crystal; symmetry; case; functional; remark; result
PdNi₂Si₂; I4/mmm; P = 6 GPa; r²SCAN; -; "unit-cell edge length a 3.541 Å; c 10.01 Å; crystal density 7.412 g/cm3; average nearest-neighbour interatomic distance 2.344 Å; smallest first-neighbour distance of silicon 2.244 Å; largest Si–ligand distance in the first coordination shell 2.245 Å"
Ag₆ZnGa; P4/mmm; -; r²SCAN; doubtful: the k-mesh, or the interpolation on it, may be too coarse; "unit-cell edge length a 4.105 Å; c 7.924 Å"
HfTa₂Pt₂S₁₀; C2/m; -; r2SCAN+D3(BJ); -; "unit-cell edge length a 13.05 Å; lattice parameter b 3.479 Å; c 13.26 Å; crystal density 6.913 g/cm3; average nearest-neighbour interatomic distance 2.411 Å; cell angle beta (conventional cell) 93.18 deg"
CrNi₅C₂N₂; Cm; P = 3 GPa; r²SCAN; -; "unit-cell edge length a 9.513 Å; lattice parameter b 2.702 Å; c 6.711 Å; crystal density 7.676 g/cm3; average nearest-neighbour interatomic distance 1.930 Å; smallest first-neighbour distance of nitrogen 1.897 Å"